r2SCAN, from the Fermi surface gives Ti₅Nb₂Mo₅ (space group C2/m) a mean plasma frequency of 3.78 eV.
r2SCAN, from the Fermi surface predicts that UMn₄Al₈ (space group I4/mmm) has a mean plasma frequency of 3.54 eV.